1. Cs₂PaF₇ (C2/c): DFT-r2SCAN magnetic moment per atom 0.00 Bohr magnetons per atom